First-principles data

| Formula | System | Method | Remark | ¹⁷O quadrupole coupling constant (C_Q) [MHz] | EFG tensor asymmetry |
|---|---|---|---|---|---|
| a-InGaZnO4 (cooling rate 270 K/ps) | O atom (bonded to 1 In and 2 Ga; 3.28 Å from the defect) at interstitial H (charge +1; as a hydroxyl; nearest metals Zn at 2.3 Å, Zn at 2.4 Å, Ga at 2.5 Å, Ga at 2.8 Å and In at 3.2 Å) | r²SCAN | such values missed their lab check; a learned potential made the glass | 5.47 | 0.37 |